crystal & system & method & remark & isotropic hyperfine coupling constant a$_{iso}$ for ¹¹⁵In [MHz] & ¹¹⁵In dipolar hyperfine coupling T (A∥ = A$_{iso}$ + 2T) [MHz] \\
\hline
c-In$_2$O$_3$ & Sn$_{In}$–N$_{O}$ pair, charge +1, spin 1/2, on the In site with 6 O at a mean 2.18 Å, about C1 symmetry, nucleus: In with 5 O at 2.09 to 2.24 Å and 1 N at 2.51 Å, 2.51 Å from the atom with the most spin & DD-PBE0 on HSE06 geometries & the isotropic part lacks core polarization & -208 & 12.8 \\